Simulation summary

With r2SCAN, we obtain for palladium tetrafluoride (PdF4) [R-3] a net magnetic moment μ of 0.0 μB/atom.
With PBEsol, we obtain for Ta2WC2 [I4/mmm] a net magnetic moment μ of 0.0 μB/atom.
Calculations on Mn3Ge7 [Im-3m] with r2SCAN yield a net magnetic moment μ of 0.0 μB/atom.
Calculations on RuWO4 [P21212] with r2SCAN+rVV10 yield a net magnetic moment μ of 0.0 μB/atom.
Calculations on Y2Cr2C3 [C2/m] with r2SCAN yield a net magnetic moment μ of 0.0 μB/atom.
Calculations on Sc3In2N5 [R3m] with r2SCAN yield a net magnetic moment μ of 0.0 μB/atom.
With r2SCAN, we obtain for Zn2Au2O3 [P21/c] a net magnetic moment μ of 0.0 μB/atom.
With r2SCAN+rVV10, we obtain for Ni3AgAs3 [P3m1] a net magnetic moment μ of 0.0 μB/atom.
Calculations on Co2Be [I4/mmm] with r2SCAN yield a net magnetic moment μ of 0.9 μB/atom.
Calculations on Pd3B [P6322] with r2SCAN yield a net magnetic moment μ of 0.0 μB/atom.
Calculations on Hg2GeBi4 [P21/m] with r2SCAN+rVV10 yield a net magnetic moment μ of 0.0 μB/atom.
With r2SCAN+rVV10, we obtain for Ru2Pd3Sb5 [P-1] a net magnetic moment μ of 0.0 μB/atom.